Relaxed structures from a DFT study of Pt on Al's site in InAl7N8 (Cm)

They can include metastable forms and reference structures, such as a clean host or a free molecule. Learned potentials proposed many of the starting structures, and made any amorphous part.

A periodic cell (Al27In4N32Pt, charge -1, atomic moments summing to 1.6 μB), relaxed in r2SCAN with forces of up to 0.17 eV/Å left:
64
Lattice="-5.0701 6.3149 5.4776 5.0701 6.3149 -5.4776 -5.1002 6.3149 -5.4806" pbc="T T T"
Al -0.039 11.026 -8.203
N -0.75 9.465 -7.441
Al -2.65 9.502 -7.347
Al -2.522 12.621 -7.299
N -0.613 12.608 -7.291
Al -2.629 15.783 -7.292
N -3.382 9.801 -5.624
In -5.027 6.342 -5.465
In -0.046 9.422 -5.464
N 2.086 9.461 -5.478
In -5.085 12.6 -5.468
N -2.98 12.668 -5.47
Al -0.044 12.611 -5.445
Al -5.123 15.778 -5.438
N -3.179 15.756 -5.442
Pt -2.511 8.14 -4.68
Al 2.491 7.867 -4.524
N -5.799 8.001 -4.468
Al -2.564 11.082 -4.527
N -0.677 11.148 -4.465
Al -2.548 14.209 -4.52
N -5.756 14.304 -4.464
N -5.737 17.259 -4.474
N -0.414 7.656 -4.433
N -5.819 10.949 -4.446
N 1.893 4.779 -2.761
N -3.197 4.703 -2.712
Al -0.02 4.741 -2.732
Al 0.013 7.839 -2.68
Al -5.132 7.905 -2.725
N 1.921 7.868 -2.686
Al -5.114 11.02 -2.731
N -3.195 11.031 -2.717
Al -0.024 11.053 -2.718
Al -5.109 14.213 -2.72
N -3.196 14.213 -2.714
N -3.265 7.897 -2.539
N -5.82 9.474 -1.954
N -0.725 6.287 -1.935
Al -7.578 12.604 -1.852
N -0.712 12.616 -1.948
Al -2.531 3.145 -1.828
N -0.627 3.142 -1.845
Al -2.613 6.297 -1.82
Al -2.501 9.457 -1.84
N -0.577 9.451 -1.815
N -5.659 12.612 -1.832
Al -2.598 12.616 -1.83
N -8.024 12.441 -0.071
Al -0.12 3.183 0.022
N -3.173 6.298 0.042
In -5.041 9.427 -0.021
N -2.939 9.465 0.016
Al -5.074 12.543 0.013
N -3.13 12.594 -0.002
Al -2.509 11.052 0.933
Al -2.578 4.72 0.956
N -5.74 7.762 1.013
Al -2.531 7.879 0.95
Al -7.597 10.998 0.966
N -5.725 11.095 1.005
N -3.194 4.729 2.755
Al -5.099 7.862 2.757
N -3.18 7.87 2.763

A periodic cell (Al27In4N32Pt, charge -3), relaxed in r2SCAN with forces of up to 0.29 eV/Å left:
64
Lattice="-5.0701 6.3149 5.4776 5.0701 6.3149 -5.4776 -5.1002 6.3149 -5.4806" pbc="T T T"
Al -0.031 11.032 -8.205
N -0.753 9.463 -7.485
Al -2.643 9.506 -7.434
Al 2.522 9.471 -7.291
Al -2.527 12.606 -7.262
N -0.63 12.582 -7.276
Al -2.624 15.791 -7.258
N -3.329 9.835 -5.789
N 2.001 9.513 -5.518
In -5.07 12.581 -5.472
In -5.043 6.405 -5.44
In -0.248 9.402 -5.448
N -2.978 12.641 -5.424
Al -0.037 12.609 -5.442
Al -5.116 15.79 -5.438
N -3.178 15.761 -5.414
Al 2.185 7.864 -4.517
N -5.968 8.001 -4.458
N -5.805 10.931 -4.452
Al -2.582 11 -4.495
Al -2.548 14.208 -4.519
N -5.75 14.298 -4.481
N -5.723 17.267 -4.475
N 0.089 7.694 -4.443
N -0.687 11.179 -4.447
Pt -2.816 8.463 -4.287
N 1.886 4.799 -2.812
N -3.197 4.709 -2.721
Al -0.027 4.751 -2.749
Al -5.178 7.913 -2.735
Al 0.02 7.86 -2.663
Al -5.119 11.038 -2.726
N -3.23 11.107 -2.684
Al -0.015 11.061 -2.714
Al -5.105 14.212 -2.731
N -3.195 14.225 -2.718
N 1.939 7.869 -2.548
N -3.334 7.83 -2.336
N -0.694 12.635 -1.959
N -0.732 6.292 -1.94
N -5.821 9.5 -1.938
Al -2.522 9.46 -1.905
N -0.634 3.149 -1.849
Al -2.618 6.263 -1.781
N -0.578 9.472 -1.801
Al -7.612 12.614 -1.839
N -5.689 12.635 -1.841
Al -2.575 12.636 -1.834
N -8.072 12.457 -0.107
N -3.103 12.523 -0.061
Al -0.071 3.138 0.048
In -5.018 9.452 -0.021
N -2.921 9.469 0.007
Al -5.065 12.558 -0.004
N -3.163 6.272 0.073
Al -2.529 7.872 0.919
Al -7.629 11.054 0.939
Al -2.489 11.059 0.898
Al -2.583 4.682 0.952
N -5.736 7.78 0.997
N -5.75 11.123 0.992
N -3.188 4.717 2.748
Al -5.098 7.877 2.746
N -3.185 7.873 2.718

A periodic cell (Al27In4N32Pt, charge -2, atomic moments summing to 0.8 μB), relaxed in r2SCAN with forces of up to 0.15 eV/Å left:
64
Lattice="-5.0701 6.3149 5.4776 5.0701 6.3149 -5.4776 -5.1002 6.3149 -5.4806" pbc="T T T"
Al -0.027 11.039 -8.212
N -0.713 9.478 -7.48
Al -2.62 9.452 -7.301
Al -2.529 12.606 -7.293
N -0.627 12.598 -7.286
Al -2.64 15.784 -7.284
N -3.416 9.9 -5.647
In -4.991 6.37 -5.455
In -0.087 9.413 -5.474
N 2.07 9.455 -5.473
In -5.079 12.587 -5.465
N -2.977 12.677 -5.458
Al -0.035 12.61 -5.448
Al -5.126 15.784 -5.438
N -3.182 15.752 -5.432
Pt -2.523 8.164 -4.994
Al 2.481 7.869 -4.513
Al -2.557 11.086 -4.514
N -0.672 11.156 -4.458
Al -2.544 14.212 -4.518
N -5.753 14.3 -4.473
N -5.725 17.278 -4.483
N -0.451 7.653 -4.439
N -5.81 8.003 -4.441
N -5.833 10.947 -4.436
N 1.907 4.76 -2.754
N -3.186 4.707 -2.708
Al -0.003 4.726 -2.721
Al -0.019 7.834 -2.692
Al -5.105 7.905 -2.698
N 1.901 7.862 -2.679
Al -5.116 11.014 -2.729
N -3.195 11.032 -2.707
Al -0.023 11.053 -2.711
Al -5.099 14.215 -2.729
N -3.186 14.209 -2.712
N -3.297 7.901 -2.425
N -0.724 6.273 -1.929
N -5.836 9.479 -1.945
N -0.706 12.62 -1.938
Al -2.537 3.146 -1.818
N -0.634 3.131 -1.835
Al -2.623 6.318 -1.811
Al -2.51 9.436 -1.835
N -0.579 9.452 -1.813
Al -7.571 12.627 -1.849
N -5.647 12.613 -1.844
Al -2.594 12.614 -1.818
N -8.005 12.394 -0.091
Al -0.118 3.178 0.038
In -5.018 9.423 -0.029
N -2.92 9.486 0.033
Al -5.087 12.547 0.017
N -3.132 12.595 0.007
N -3.167 6.278 0.057
Al -2.532 7.878 0.937
Al -2.59 4.711 0.965
N -5.738 7.765 1.007
Al -7.585 10.991 0.975
N -5.711 11.083 1.013
Al -2.5 11.059 0.95
N -3.189 7.864 2.723
N -3.197 4.727 2.759
Al -5.096 7.862 2.751

A periodic cell (Al27In4N32Pt, atomic moments summing to 0.8 μB), relaxed in r2SCAN with forces of up to 0.15 eV/Å left:
64
Lattice="-5.0701 6.3149 5.4776 5.0701 6.3149 -5.4776 -5.1002 6.3149 -5.4806" pbc="T T T"
Al -0.038 11.029 -8.199
N -0.746 9.465 -7.432
Al -2.641 9.498 -7.341
Al -2.526 12.626 -7.304
N -0.61 12.618 -7.293
Al -2.637 15.783 -7.302
N -3.347 9.746 -5.561
In -5.035 6.32 -5.47
In -0.025 9.423 -5.47
N 2.09 9.456 -5.47
In -5.093 12.612 -5.471
N -2.985 12.665 -5.475
Al -0.045 12.611 -5.444
Al -5.125 15.777 -5.439
N -3.179 15.766 -5.449
Pt -2.537 8.033 -4.764
N -0.542 7.643 -4.45
Al 2.524 7.868 -4.526
N -5.767 7.995 -4.469
Al -2.562 11.11 -4.508
N -0.68 11.132 -4.467
Al -2.549 14.211 -4.52
N -5.759 14.31 -4.463
N -5.739 17.258 -4.472
N -5.817 10.954 -4.449
N -3.194 4.709 -2.712
Al -0.014 4.739 -2.724
N 1.897 4.774 -2.743
Al -0.014 7.841 -2.677
Al -5.126 7.91 -2.719
N 1.894 7.869 -2.714
Al -5.112 11.02 -2.733
N -3.193 11.041 -2.712
Al -0.027 11.056 -2.718
Al -5.103 14.218 -2.724
N -3.191 14.221 -2.713
N -3.243 7.93 -2.561
N -5.825 9.472 -1.96
N -0.727 6.286 -1.94
Al -7.561 12.606 -1.882
N -0.71 12.618 -1.942
Al -2.525 3.149 -1.827
N -0.614 3.145 -1.827
Al -2.611 6.303 -1.823
Al -2.498 9.484 -1.82
N -0.581 9.456 -1.819
N -5.652 12.614 -1.838
Al -2.601 12.629 -1.823
N -7.984 12.45 -0.069
Al -0.126 3.19 0.031
N -3.173 6.308 0.036
In -5.05 9.416 -0.023
N -2.946 9.474 0.019
Al -5.076 12.525 0
N -3.144 12.609 0.013
Al -2.517 11.053 0.946
Al -2.577 4.73 0.955
N -5.744 7.757 1.02
Al -2.534 7.888 0.951
Al -7.578 10.977 0.982
N -5.713 11.089 1.01
N -3.195 4.737 2.757
Al -5.097 7.864 2.76
N -3.177 7.873 2.768

A periodic cell (Al27In4N32Pt, atomic moments summing to 2.4 μB), relaxed in r2SCAN with forces of up to 0.11 eV/Å left:
64
Lattice="-5.0701 6.3149 5.4776 5.0701 6.3149 -5.4776 -5.1002 6.3149 -5.4806" pbc="T T T"
Al -0.037 11.036 -8.202
Al -2.627 9.494 -7.354
N -0.74 9.47 -7.443
Al -2.524 12.626 -7.295
N -0.615 12.613 -7.284
Al -2.631 15.792 -7.293
N -3.273 9.676 -5.571
In -5.087 6.321 -5.486
N 1.937 6.303 -5.467
In 0.002 9.482 -5.496
N 2.116 9.471 -5.477
In -5.091 12.626 -5.476
N -2.987 12.658 -5.468
Al -0.041 12.626 -5.437
Al -5.123 15.786 -5.433
N -3.178 15.773 -5.443
N -0.465 7.744 -4.467
Al 2.523 7.886 -4.523
N -5.758 8.008 -4.463
Pt -2.571 8.001 -4.506
N -5.779 10.952 -4.459
Al -2.551 11.093 -4.518
N -0.677 11.153 -4.465
Al -2.548 14.214 -4.52
N -5.76 14.316 -4.464
N -5.75 17.26 -4.465
N -3.192 4.717 -2.709
Al -0.021 4.757 -2.73
N 1.89 4.775 -2.733
Al -5.153 7.908 -2.698
Al 0.012 7.871 -2.688
N 1.919 7.875 -2.697
Al -5.107 11.027 -2.729
N -3.19 11.031 -2.713
Al -0.021 11.064 -2.722
Al -5.104 14.222 -2.725
N -3.192 14.225 -2.715
N -3.268 7.911 -2.493
N -0.724 6.313 -1.952
N -5.822 9.484 -1.95
N -0.72 12.628 -1.965
Al -7.576 12.616 -1.871
Al -2.512 3.152 -1.832
N -0.603 3.156 -1.837
Al -2.607 6.288 -1.789
Al -2.495 9.493 -1.79
N -0.579 9.47 -1.809
N -5.66 12.624 -1.831
Al -2.604 12.631 -1.832
N -8.066 12.479 -0.081
Al -0.088 3.181 0.019
In -5.063 9.458 -0.009
N -2.958 9.484 0.037
Al -5.076 12.581 0.006
N -3.164 6.302 0.052
Al -2.548 4.728 0.961
N -5.741 7.779 1.011
Al -2.535 7.891 0.955
Al -7.605 11.013 0.968
N -5.733 11.143 1.007
Al -2.524 11.063 0.955
N -3.185 4.738 2.755
Al -5.093 7.874 2.752
N -3.175 7.878 2.765

A periodic cell (Al27In4N32Pt, charge +2, atomic moments summing to 0.8 μB), relaxed in r2SCAN with forces of up to 0.12 eV/Å left:
64
Lattice="-5.0701 6.3149 5.4776 5.0701 6.3149 -5.4776 -5.1002 6.3149 -5.4806" pbc="T T T"
Al -0.037 11.039 -8.198
Al -2.607 9.48 -7.367
N -0.733 9.467 -7.428
Al -2.523 12.629 -7.297
N -0.6 12.631 -7.29
Al -2.635 15.797 -7.303
In 0.024 9.492 -5.499
N 2.119 9.463 -5.467
N -3.232 9.584 -5.46
In -5.094 12.635 -5.477
N -2.987 12.638 -5.472
N -3.176 15.78 -5.453
N 1.908 6.319 -5.446
Al -0.041 12.633 -5.437
Al -5.123 15.783 -5.429
N -0.663 7.723 -4.482
Pt -2.623 7.905 -4.548
Al 2.543 7.882 -4.521
N -5.722 7.989 -4.471
N -5.776 10.954 -4.464
Al -2.527 11.127 -4.473
N -0.663 11.146 -4.463
Al -2.548 14.21 -4.518
N -5.758 14.319 -4.464
N -5.756 17.256 -4.459
N -3.189 4.726 -2.713
Al -0.014 4.756 -2.722
N 1.896 4.764 -2.704
Al -5.175 7.918 -2.696
Al -0.01 7.881 -2.661
N 1.89 7.877 -2.72
Al -5.102 11.029 -2.734
N -3.187 11.052 -2.701
Al -0.012 11.074 -2.72
Al -5.092 14.226 -2.732
N -3.185 14.237 -2.715
N -3.231 7.971 -2.594
N -0.726 6.317 -1.959
N -5.822 9.485 -1.958
N -0.72 12.632 -1.96
Al -7.549 12.619 -1.922
Al -2.507 3.153 -1.833
N -0.587 3.163 -1.818
Al -2.595 6.277 -1.788
N -0.576 9.481 -1.812
Al -2.475 9.553 -1.774
N -5.653 12.625 -1.839
Al -2.612 12.652 -1.822
N -8.016 12.514 -0.076
Al -0.128 3.181 0.028
N -3.164 6.321 0.034
In -5.07 9.443 -0.011
N -2.964 9.484 0.027
Al -5.088 12.546 -0.021
In -0.01 12.597 -0.02
Al -2.546 4.74 0.956
N -5.745 7.775 1.019
Al -2.53 7.901 0.951
Al -7.584 10.972 0.987
N -5.725 11.135 1.012
Al -2.538 11.059 0.966
N -3.18 4.751 2.755
Al -5.092 7.879 2.756
N -3.172 7.878 2.771

A periodic cell (Al27In4N32Pt, charge +1), relaxed in r2SCAN with forces of up to 0.13 eV/Å left:
64
Lattice="-5.0701 6.3149 5.4776 5.0701 6.3149 -5.4776 -5.1002 6.3149 -5.4806" pbc="T T T"
Al 0.006 10.932 -8.214
N -0.74 9.426 -7.437
Al -2.618 9.457 -7.315
Al -2.548 12.562 -7.271
Al -2.688 15.819 -7.313
N -0.578 12.375 -7.139
N -2.99 6.32 -5.473
Al -0.038 6.321 -5.452
In -5.097 6.363 -5.454
N -3.155 9.484 -5.453
In -0.025 9.496 -5.487
N 2.083 9.494 -5.478
Al -5.085 9.576 -5.489
N -2.981 12.63 -5.459
N -3.167 15.79 -5.459
N 1.918 6.329 -5.446
Al -5.122 15.803 -5.437
Al 0.01 12.593 -5.347
Al -2.544 7.893 -4.555
N -5.798 8.147 -4.552
N -0.667 7.791 -4.464
Al 2.484 7.924 -4.543
N -5.739 11.008 -4.506
Al -2.542 11.057 -4.512
Al -2.542 14.209 -4.524
N -5.756 14.345 -4.466
N -5.754 17.28 -4.464
N -0.678 11.146 -4.412
Al -0.023 4.746 -2.752
Al -5.077 11.117 -2.786
N -3.169 4.69 -2.728
N 1.891 4.737 -2.718
N -3.141 7.853 -2.692
Al -0.011 7.867 -2.727
N 1.949 7.855 -2.699
N -3.182 11.035 -2.707
Al -0.028 11.076 -2.69
Al -5.097 14.213 -2.729
N -3.183 14.22 -2.718
Pt -5.239 7.781 -2.628
N -0.718 6.309 -1.983
N -5.869 9.625 -2.032
N -0.716 12.651 -1.936
Al -2.496 3.144 -1.826
N -0.578 3.17 -1.83
Al -2.597 6.251 -1.799
Al -2.498 9.493 -1.805
N -0.576 9.461 -1.808
Al -7.598 12.636 -1.831
N -5.672 12.639 -1.819
Al -2.602 12.64 -1.819
In -5.085 9.466 -0.057
N -3.136 6.314 0.044
In 0.012 6.375 -0.035
N -2.977 9.478 0.005
Al -7.612 11.054 0.942
Al -2.519 4.742 0.96
N -5.73 7.789 1.002
Al -2.532 7.903 0.96
Al -2.539 11.057 0.954
N -5.734 11.155 0.98
N -3.193 4.77 2.76
Al -5.085 7.89 2.756
N -3.179 7.875 2.762

A periodic cell (Al27In4N32Pt, charge +1, atomic moments summing to 1.6 μB), relaxed in r2SCAN with forces of up to 0.14 eV/Å left:
64
Lattice="-5.0701 6.3149 5.4776 5.0701 6.3149 -5.4776 -5.1002 6.3149 -5.4806" pbc="T T T"
Al -0.014 10.965 -8.21
N -0.74 9.443 -7.437
Al -2.622 9.465 -7.315
Al -2.567 12.598 -7.286
Al -2.733 15.799 -7.301
N -0.646 12.45 -7.182
In -5.082 6.324 -5.486
N -2.981 6.322 -5.474
Al -0.029 6.313 -5.453
N 1.918 6.314 -5.452
Al -5.087 9.543 -5.481
N -3.16 9.475 -5.455
In -0.01 9.494 -5.49
N 2.096 9.485 -5.473
N -2.991 12.632 -5.457
Al -0.015 12.602 -5.375
Al -5.124 15.796 -5.428
N -3.178 15.792 -5.44
Al -2.503 7.897 -4.562
N -0.636 7.787 -4.485
Al 2.452 7.905 -4.522
N -5.816 8.073 -4.545
N -5.746 10.969 -4.485
Al -2.548 11.055 -4.52
Al -2.552 14.209 -4.521
N -5.762 14.333 -4.463
N -5.758 17.277 -4.463
N -0.68 11.149 -4.431
Al -5.081 11.093 -2.766
N -3.182 4.71 -2.717
Al -0.016 4.744 -2.739
N 1.889 4.739 -2.721
Pt -5.153 7.885 -2.676
N -2.99 7.896 -2.722
Al -0.035 7.868 -2.727
N 1.886 7.863 -2.702
N -3.185 11.031 -2.707
Al -0.021 11.078 -2.706
Al -5.1 14.217 -2.727
N -3.189 14.224 -2.714
N -0.7 6.297 -1.966
N -5.907 9.593 -1.964
N -0.722 12.645 -1.949
Al -2.502 3.15 -1.825
N -0.583 3.159 -1.824
Al -2.573 6.275 -1.811
Al -2.46 9.499 -1.814
N -0.549 9.479 -1.801
Al -7.594 12.635 -1.834
N -5.672 12.631 -1.819
Al -2.609 12.639 -1.823
N -3.15 6.314 0.029
In 0.006 6.349 -0.014
In -5.073 9.474 -0.012
N -2.968 9.475 -0.002
Al -2.526 4.738 0.958
N -5.738 7.787 1.005
Al -2.535 7.897 0.955
Al -7.619 11.055 0.95
Al -2.539 11.055 0.955
N -5.741 11.159 0.995
N -3.188 4.77 2.759
Al -5.086 7.885 2.755
N -3.178 7.876 2.759

A periodic cell (Al27In4N32Pt, charge +3), relaxed in r2SCAN with forces of up to 0.14 eV/Å left:
64
Lattice="-5.0701 6.3149 5.4776 5.0701 6.3149 -5.4776 -5.1002 6.3149 -5.4806" pbc="T T T"
Al 0.012 10.95 -8.232
N -0.735 9.471 -7.417
Al -2.621 9.466 -7.308
Al -2.606 12.595 -7.279
Al -2.754 15.803 -7.272
N -0.602 12.557 -7.238
N -2.978 6.313 -5.465
In 0.007 9.479 -5.474
N 2.129 9.463 -5.451
Al -5.059 9.56 -5.491
N -2.977 12.626 -5.457
In -5.092 12.658 -5.477
Al -0.037 6.315 -5.435
N 1.916 6.31 -5.439
N -3.155 9.475 -5.444
Al -5.125 15.782 -5.42
N -3.171 15.789 -5.43
Al -2.52 7.893 -4.587
N -0.66 7.789 -4.452
Al 2.43 7.878 -4.52
N -5.778 8.03 -4.496
N -5.736 10.947 -4.455
Al -2.533 11.052 -4.516
Al -2.551 14.207 -4.506
N -5.753 17.274 -4.461
N -0.661 11.153 -4.449
N -5.749 14.325 -4.444
Al -5.046 11.134 -2.754
N -3.177 4.701 -2.702
N 1.89 4.747 -2.707
Al -0.024 4.753 -2.716
Pt -5.196 7.928 -2.677
N -3.16 7.886 -2.706
Al -0.024 7.871 -2.71
N 1.917 7.868 -2.691
N -3.171 11.031 -2.702
Al -0.019 11.071 -2.713
Al -5.09 14.228 -2.71
N -3.186 14.222 -2.702
N -0.726 6.317 -1.951
N -0.722 12.642 -1.955
N -5.852 9.558 -1.928
Al -2.493 3.135 -1.816
N -0.575 3.157 -1.806
Al -2.59 6.239 -1.774
Al -2.463 9.53 -1.781
N -0.561 9.47 -1.802
Al -7.587 12.637 -1.826
N -5.667 12.634 -1.801
Al -2.606 12.644 -1.814
N -2.952 9.471 0.019
Al -5.054 6.307 0.14
N -3.141 6.306 0.051
In -5.037 9.489 0.078
Al -2.517 4.728 0.979
N -5.736 7.791 1.018
Al -2.519 7.891 0.979
Al -7.616 11.05 0.964
Al -2.531 11.057 0.97
N -5.743 11.17 1.017
N -3.172 4.757 2.778
Al -5.075 7.885 2.769
N -3.17 7.875 2.774
In -5.031 6.27 5.433

A periodic cell (Al27In4N32Pt, charge -1), relaxed in r2SCAN with forces of up to 0.25 eV/Å left:
64
Lattice="-5.0701 6.3149 5.4776 5.0701 6.3149 -5.4776 -5.1002 6.3149 -5.4806" pbc="T T T"
Al -0.049 11.018 -8.178
N -0.737 9.418 -7.467
Al -2.611 9.48 -7.336
Al -2.497 12.609 -7.292
Al -2.745 15.776 -7.323
N -0.68 12.379 -7.148
N -2.986 6.335 -5.472
N 1.905 6.316 -5.457
N -3.14 9.498 -5.481
In -0.043 9.535 -5.515
N 2.055 9.505 -5.478
In -5.112 6.387 -5.4
Al -5.107 9.524 -5.443
N -2.999 12.65 -5.45
Al -0.052 12.602 -5.442
Al -5.116 15.812 -5.417
N -3.18 15.797 -5.438
Al -2.477 7.919 -4.569
N -0.609 7.788 -4.521
Al 2.417 7.918 -4.499
N -5.919 8.109 -4.536
N -5.759 10.995 -4.502
Al -2.543 11.08 -4.521
Al -2.544 14.215 -4.523
N -5.766 14.335 -4.476
N -5.762 17.277 -4.462
N -0.683 11.163 -4.397
Pt -4.697 8.23 -2.898
Al -0.007 4.724 -2.756
Al -5.095 11.039 -2.772
N -3.183 4.706 -2.725
N 1.885 4.738 -2.738
N -2.751 7.877 -2.678
Al -0.086 7.857 -2.727
N 1.831 7.851 -2.693
N -3.169 11.071 -2.704
Al -0.02 11.101 -2.684
Al -5.102 14.205 -2.737
N -3.186 14.229 -2.715
N -0.686 6.253 -1.969
N -5.977 9.582 -2.014
N -0.711 12.661 -1.909
Al -2.511 3.158 -1.819
N -0.589 3.156 -1.823
Al -2.567 6.25 -1.796
Al -2.437 9.532 -1.811
N -0.529 9.502 -1.782
Al -7.6 12.633 -1.836
N -5.676 12.623 -1.836
Al -2.597 12.655 -1.813
In -5.104 9.43 -0.107
N -3.152 6.314 0.035
In 0.016 6.353 -0.031
N -2.979 9.485 -0.004
Al -5.099 12.613 0.004
Al -2.544 7.899 0.941
Al -7.616 11.059 0.949
Al -2.538 4.744 0.961
N -5.735 7.786 1.011
N -5.734 11.134 0.969
Al -2.545 11.06 0.953
N -3.203 4.781 2.76
Al -5.088 7.885 2.758
N -3.179 7.88 2.753

A periodic cell (Al27In4N32Pt, charge -1, atomic moments summing to 1.6 μB), relaxed in r2SCAN with forces of up to 0.15 eV/Å left:
64
Lattice="-5.0701 6.3149 5.4776 5.0701 6.3149 -5.4776 -5.1002 6.3149 -5.4806" pbc="T T T"
Al -0.02 10.954 -8.21
N -0.739 9.404 -7.458
Al -2.615 9.473 -7.324
Al -2.543 12.591 -7.28
Al -2.659 15.806 -7.314
N -0.694 12.23 -7.06
N -2.971 6.328 -5.476
Al -0.031 6.311 -5.463
N 1.914 6.323 -5.451
Al -5.097 9.533 -5.47
N -3.15 9.497 -5.47
In -0.029 9.517 -5.503
N 2.075 9.506 -5.479
In -5.085 6.367 -5.411
N -3.008 12.646 -5.449
Al -0.02 12.597 -5.369
Al -5.119 15.802 -5.437
N -3.176 15.794 -5.445
N -5.817 8.109 -4.601
N -0.636 7.794 -4.502
Al -2.515 7.913 -4.547
Al 2.511 7.925 -4.527
N -5.741 10.992 -4.499
Al -2.546 11.069 -4.513
Al -2.548 14.215 -4.521
N -5.757 14.333 -4.473
N -5.764 17.261 -4.469
N -0.682 11.145 -4.388
Al -0.025 4.75 -2.759
Al -5.09 11.077 -2.76
N -3.177 4.709 -2.731
N 1.879 4.742 -2.73
N -2.97 7.947 -2.736
Al -0.043 7.881 -2.739
N 1.881 7.871 -2.705
N -3.181 11.058 -2.706
Al -0.017 11.084 -2.678
Al -5.094 14.203 -2.736
N -3.179 14.233 -2.711
Pt -5.191 7.646 -2.551
N -0.718 6.303 -1.989
N -5.892 9.651 -1.977
N -0.707 12.647 -1.919
Al -2.496 3.169 -1.821
N -0.58 3.179 -1.836
Al -2.622 6.329 -1.844
Al -2.478 9.5 -1.824
N -0.555 9.485 -1.794
Al -7.589 12.635 -1.832
N -5.668 12.646 -1.832
Al -2.591 12.646 -1.813
In -5.083 9.426 -0.09
N -3.143 6.322 0.035
In -0.004 6.353 -0.044
N -2.969 9.481 0.001
Al -2.534 7.906 0.949
Al -7.6 11.059 0.94
Al -2.546 11.057 0.948
Al -2.521 4.747 0.955
N -5.743 7.782 1.029
N -5.726 11.144 0.975
N -3.19 4.779 2.756
Al -5.091 7.887 2.769
N -3.179 7.879 2.758

A periodic cell (Al27In4N32Pt, charge -3), relaxed in r2SCAN with forces of up to 0.18 eV/Å left:
64
Lattice="-5.0701 6.3149 5.4776 5.0701 6.3149 -5.4776 -5.1002 6.3149 -5.4806" pbc="T T T"
Al -0.02 11.028 -8.238
N -0.721 9.398 -7.501
Al -2.587 9.496 -7.338
Al -2.416 12.658 -7.35
Al -2.665 15.795 -7.317
N -0.665 12.074 -6.878
N 1.912 6.313 -5.454
Al -5.082 9.54 -5.489
N -3.134 9.507 -5.484
In -0.035 9.549 -5.538
N 2.067 9.513 -5.486
N -2.989 12.656 -5.472
Al -5.108 15.758 -5.442
N -3.176 15.776 -5.433
In -5.084 6.333 -5.338
Al 0.005 12.568 -5.299
N -0.632 7.798 -4.553
Al -2.513 7.911 -4.539
Al 2.521 7.916 -4.492
N -5.73 10.991 -4.5
Al -2.538 11.08 -4.517
Al -2.537 14.203 -4.523
N -5.746 14.291 -4.485
N -5.784 17.171 -4.505
N -0.686 11.116 -4.324
Al -0.008 4.76 -2.775
Pt -5.352 7.289 -2.784
Al -0.124 7.89 -2.757
N -3.155 4.685 -2.747
N 1.896 4.758 -2.739
N 1.774 7.921 -2.714
N -2.883 7.965 -2.746
Al -5.11 11.037 -2.741
N -3.189 11.06 -2.703
Al -5.08 14.195 -2.75
N -3.163 14.221 -2.709
Al -0.012 11.074 -2.636
N -0.741 6.281 -1.999
N -0.567 3.19 -1.853
Al -2.676 6.348 -1.872
N -5.941 9.659 -1.944
N -0.692 12.644 -1.893
Al -2.487 3.169 -1.822
Al -2.484 9.486 -1.831
N -0.561 9.49 -1.773
Al -7.576 12.631 -1.831
N -5.658 12.648 -1.848
Al -2.576 12.638 -1.803
In 0.024 6.331 -0.085
In -5.09 9.376 -0.138
N -2.982 9.463 -0.001
N -8.026 12.631 -0.006
Al -5.097 12.618 0
N -3.129 6.319 0.053
N -0.743 1.824 0.777
Al -2.522 7.899 0.947
Al -7.579 11.044 0.934
Al -2.544 11.046 0.941
Al -2.511 4.737 0.957
N -5.706 11.127 0.96
N -5.732 7.77 1.055
N -3.195 4.793 2.753
Al -5.081 7.885 2.792
N -3.168 7.885 2.76

A periodic cell (Al27In4N32Pt, charge -2, atomic moments summing to 0.8 μB), relaxed in r2SCAN with forces of up to 0.21 eV/Å left:
64
Lattice="-5.0701 6.3149 5.4776 5.0701 6.3149 -5.4776 -5.1002 6.3149 -5.4806" pbc="T T T"
Al 0.001 10.924 -8.218
N -0.73 9.367 -7.473
Al -2.601 9.486 -7.332
Al -2.461 12.656 -7.328
Al -2.683 15.779 -7.336
N -0.66 12.083 -6.977
N -2.971 6.32 -5.48
N 1.922 6.311 -5.459
Al -5.095 9.523 -5.468
N -3.146 9.497 -5.479
In -0.028 9.526 -5.517
N 2.076 9.512 -5.493
N -2.986 12.651 -5.471
In -5.089 6.369 -5.371
Al -5.107 15.787 -5.443
N -3.166 15.782 -5.448
Al 0.003 12.576 -5.348
N -0.632 7.783 -4.553
N -5.842 8.117 -4.596
Al -2.508 7.91 -4.54
Al 2.488 7.924 -4.509
N -5.731 10.993 -4.51
Al -2.537 11.072 -4.525
Al -2.534 14.204 -4.528
N -5.743 14.313 -4.485
N -5.759 17.233 -4.474
N -0.677 11.13 -4.358
Al -0.005 4.745 -2.772
Al -0.138 7.884 -2.757
Al -5.093 11.041 -2.768
N -3.16 4.693 -2.75
N 1.898 4.756 -2.74
N 1.761 7.904 -2.734
N -2.868 7.953 -2.745
N -3.183 11.055 -2.714
Al -0.009 11.081 -2.656
Al -5.084 14.175 -2.747
N -3.168 14.219 -2.715
Pt -5.416 7.511 -2.529
N -0.726 6.269 -1.997
N -5.916 9.611 -2.006
Al -2.637 6.343 -1.864
N -0.692 12.649 -1.901
Al -2.484 3.163 -1.829
N -0.568 3.171 -1.84
Al -2.474 9.484 -1.837
N -0.555 9.503 -1.776
Al -7.584 12.63 -1.834
N -5.662 12.617 -1.845
Al -2.578 12.634 -1.815
In 0.023 6.344 -0.079
In -5.085 9.389 -0.131
N -3.128 6.32 0.04
N -2.971 9.471 -0.005
Al -5.089 12.611 0
Al -2.511 4.744 0.95
Al -2.522 7.901 0.944
Al -7.585 11.048 0.928
Al -2.54 11.046 0.943
N -5.73 7.768 1.04
N -5.71 11.121 0.955
N -3.186 4.784 2.751
Al -5.077 7.882 2.775
N -3.168 7.88 2.757
